Computed values

* amorphous phase of InGaZnO₄ (3 K/ps quench), Ga atom (bonded to 4 O; 3.46 Å from the defect) at an O vacancy holding two H (charge +2; as one H on metal and a hydroxyl; the missing O was bonded to 1 In, 1 Ga and 1 Zn; nearest metals In at 2.0 Å, Ga at 2.0 Å, Zn at 2.5 Å, Zn at 2.9 Å and Ga at 2.9 Å): HSE06 on r2SCAN geometries (remark: such values missed their lab check; a learned potential made the glass) ⁷¹Ga NMR quadrupolar coupling parameter C_Q -18.9 MHz